DFT results

Au4In2AlSn3 (P3m1, no. 156); DFT-r2SCAN; formation energy -0.2 eV per atom